DFT results

ilmenite CdSnO3 (space group R-3), (11-20) surface, 8.2 Å film; r²SCAN+D3(BJ); CBM depth below vacuum: 5.36 eV
(010)-oriented TaVO₅ surface (space group P2₁/m, No. 11), thickness t = 5.6 Å; HSEsol; CBM depth below vacuum: 4.45 eV
(11-20)-oriented wurtzite cadmium(II) telluride surface (space group P6₃mc, No. 186), thickness t = 11.7 Å; PBE+D3(BJ); CBM depth below vacuum: 3.90 eV [experiment: CdTe (zinc blende, F-43m): electron affinity 4.28 eV (300 K)]
1T-hafnium disulphide, 2D sheet, 5 ML; optB86b-vdW; CBM depth below vacuum: 5.40 eV
(010)-oriented ZnSnAsP surface (space group Cc, No. 9), thickness t = 4.1 Å; r²SCAN; CBM depth below vacuum: 4.21 eV
(100)-oriented t-zirconium oxide surface, thickness t = 7.2 Å; PBE; CBM depth below vacuum: 2.39 eV [experiment: ZrO2 (phase not stated): electron affinity 2.4 eV]
(010)-oriented KNa₂Cl₃ surface (space group Immm, No. 71), thickness t = 14.8 Å; r²SCAN+D3(BJ); CBM depth below vacuum: 0.93 eV
(001)-oriented ordered Ge₀.₅Si₀.₅O₂ surface (space group P-42₁m, No. 113), thickness t = 5.6 Å; HSE06@PBE; CBM depth below vacuum: 4.73 eV
(10-10)-oriented Sc₂GaN₃ surface (space group P-3m1, No. 164), thickness t = 5.5 Å; PBE; CBM depth below vacuum: 3.33 eV
(0001)-oriented CoAlO₃ surface (space group R-3, No. 148), thickness t = 8.6 Å; PBEsol; CBM depth below vacuum: 5.56 eV
(100)-oriented ordered NaCl₀.₆I₀.₄ surface (space group C2/m, No. 12), thickness t = 12.3 Å; HSE06@PBE; CBM depth below vacuum: 2.71 eV
AlBN2, sheet; TPSS; CBM depth below vacuum: 1.77 eV